Calculated properties

| crystal | system | method | remark | indium-115 quadrupolar coupling C_Q [MHz] |
|---|---|---|---|---|
| a-InGaZnO4 obtained at a quenching rate of 3 K ps⁻¹ | In atom (bonded to 5 O; 3.98 Å from the defect) at an O vacancy (charge 0; the missing O was bonded to 2 In, 1 Ga and 1 Zn; nearest metals Zn at 1.5 Å, In at 1.9 Å, Ga at 2.1 Å, In at 3.0 Å and Ga at 3.6 Å) | HSE06 on r²SCAN geometries | such values missed their lab check, which had only other elements; a learned potential made the glass; includes a lasting rearrangement of the glass | 357 |